First-principles data

r²SCAN+rVV10 gives the reaction N-H* + MgCp2 → N-Mg(C5H5)* + CpH (first ligand exchange) on (NH2 + H)/Si(100)-(2×1) at one pair per dimer with all NH2 along the same edge of the row (cell area 1.18 nm²) a newly formed Mg–N bond distance in the final state of 1.99 Å. r²SCAN+rVV10 predicts that the reaction Mg(C5H5)2(g) + NH2* → NH(MgC5H5)* + C5H6(g) (exchange with a surface group; the two bonds swap partners) at a surface Al atom on (0001) surface of AlN, hydrogen-terminated away from the reaction site (θ_H = 0.75 ML, neighbouring Al site occupied by H, cell area 1.00 nm²) (remark: the surface rearranged as it relaxed) has a new Mg-N bond length in the product of 2.04 Å.